DFT results

According to PET-OMat-S (machine-learned potential), rhombohedral Be2Cd3S3Te2 (No. 160) (remark: without LO-TO splitting) has a highest zone-center phonon frequency of 568 cm-1.

According to DFT (PBEsol), tetragonal Nb4Co4Ga2BiSb (No. 82) has a hole mass (harmonic mean over directions) of 0.564 m_e, a shear modulus (Hill average) of 86.77 GPa, a Young's modulus (Hill average) of 223.2 GPa, a highest zone-centre vibration of the computed cell of 292.4 cm⁻¹, an energy of mixing from Nb2Co2GaSb and Nb2Co2GaBi in the I-42d structure of 1.777 meV/atom and a Poisson's ratio (Hill average) of 0.286.

According to PBEsol+D4+SOC, rhombohedral RbK4AuSb2 (No. 166) has a hole mass (harmonic mean over directions) of 0.625 m_e, a shear modulus (Hill average) of 6.24 GPa, a Young's modulus (Hill average) of 16.84 GPa, an elastic constant C11 of 35.14 GPa and an elastic constant C12 of 14.14 GPa.

According to MACE-MPA-0 (machine-learned potential), hexagonal Zr2Au2GaAl (No. 187) has a volume of 18.5 Å³/atom.

At the DFT-LDA level, tetragonal Ga2AlAs3 (No. 119) ((001) in-plane biaxial strain of +2%, no out-of-plane cell relaxation) shows a calculated smallest direct gap of 0.448 eV.

According to HSE06 hybrid DFT, triclinic AgInGeTeS3 (No. 1) (remark: doubtful: it includes the strain energy of another functional's geometry) has an energy of mixing from AgInGeS4 and AgInGeTe4 in the I-4 structure of 14.06 meV/atom.

According to r2SCAN meta-GGA, rhombohedral In3AlSe6 (No. 146) (at the lattice parameters of In3AlS6) has a mean distance to the nearest neighbour of 2.476 Å and a mean distance from the Se site to its 4 nearest neighbours of 2.591 Å.

At the r²SCAN+D4 level, tetragonal Ba3Li2Zn (No. 123) shows a formation energy of -0.04 eV/atom.

At the PET-OMAD-S (machine-learned potential) level, orthorhombic WNbMo6 (No. 38) shows a volume of 15.6 Å³/atom.

According to PET-OMAD-S (machine-learned potential), orthorhombic Ba2MgCd3Ge4 (No. 21) (biaxial ε∥ = +1%, (001) plane) has a lowest optical phonon at the zone centre (negative if imaginary) of 28.41 cm⁻¹.

At the vdW-DF-C09 level, triclinic CuAuCdGeS3Te (No. 1) shows a hole mass (harmonic mean over directions) of 0.574 m_e.

According to DFT-LDA, rhombohedral scandium(III) telluride (No. 167) has a shear modulus (Hill average) of 26.34 GPa, a Young's modulus (Hill average) of 68.25 GPa, an elastic constant C11 of 81.20 GPa, an elastic constant C12 of 35.24 GPa, an elastic constant C13 of 44.66 GPa and an elastic constant C33 of 92.92 GPa.